Calculated properties

Q: What does PBEsol give for perovskite-type SrTiO3 incorporating 1 Sc on the Ti sublattice and 1 H in the interstices per 8 formula units (stress-free P1 cell, most stable ordering found, pseudocubic frame with a ≤ b ≤ c, single-domain state at 0 K, strain held fixed) (remark: the same calculation in r2SCAN+rVV10 missed its lab check; seems to include a switch that may be irreversible; the cell is polar, so this may be a frozen ferroelectric's response; its symmetry isn't settled; omits the quantum motion that keeps real SrTiO3 non-polar)?
A: The large-signal εr (E ∥ b, ±1 MV/cm) is 147, the induced polarization along b at 1 MV/cm (stiffer sense) is 10.25 μC/cm2, the stored energy density U under an electric field of 1 MV/cm in the less polarizable sense along b is 3.78 J/cm³, the b-axis polarization induced by a 1 MV/cm field of the softer polarity is 15.65 μC/cm2 and the energy storage density at 1 MV/cm along b, in the softer direction is 3.71 J/cm³.

Task: estimate the r2SCAN+rVV10 with PBEsol's Born charges and ε∞ result for rutile-phase TiO2 with 3 scandium substituted for titanium and 1 interstitial scandium for every 16 formula units (lowest-energy configuration found, relaxed to zero stress, space group P1, ideal rutile axes with a ≤ b, single domain at 0 K and constant strain) (remark: this method missed its lab check; the rutile cell can't hold a distortion that may lower it; undoped rutile TiO2 comes out much too soft).
Answer: secant permittivity along c between ±1 MV/cm 57.5, P_ind (1 MV/cm, c axis, stiffer polarity) 4.94 μC/cm2, volumetric energy density stored at a c-axis bias of 1 MV/cm of the stiffer polarity 2.46 J/cm³, induced polarization at 1 MV/cm in the softer direction along the c axis 5.06 μC/cm2 and energy stored per unit volume at 1 MV/cm with the field along c in the more easily polarised sense 2.54 J/cm³

Task: estimate the r2SCAN+rVV10 with PBEsol's Born charges and ε∞ result for CaTiO3 perovskite ((110) film, 0% epitaxial strain, P-1 phase, pseudocubic a ≤ b, monodomain, at constant strain and T = 0 K) (remark: this method missed its lab check; r2SCAN+rVV10 overestimates undoped CaTiO3's permittivity).
Answer: large-signal out-of-plane permittivity over ±1 MV/cm 199, induced out-of-plane polarisation at a field of 1 MV/cm 17.53 μC/cm2 and energy-storage density W at 1 MV/cm normal to the film 6.51 J/cm³

Q: What does LDA give for anatase TiO2 co-doped with 1 Be and 1 W on Ti sites per 8 formula units (most stable configuration found, cell and ions fully relaxed, P1 symmetry, ideal anatase axes (a ≤ b), single-domain response at fixed strain, T = 0 K) (remark: the same calculation in r2SCAN+rVV10 missed its lab check; the cell is polar, so this may be a frozen ferroelectric's response)?
A: The a-axis relative permittivity between −1 and +1 MV/cm is 39.4, the electric-field-induced polarisation at 1 MV/cm along the stiffer of the ±a directions is 3.39 μC/cm2, the stored energy density ∫E dP from 0 to 1 MV/cm along a, in the stiffer sense is 1.69 J/cm³, the induced polarization P_ind (1 MV/cm, E ∥ a, softer sense) is 3.41 μC/cm2 and the stored energy density at 1 MV/cm along a (softer field polarity) is 1.70 J/cm³.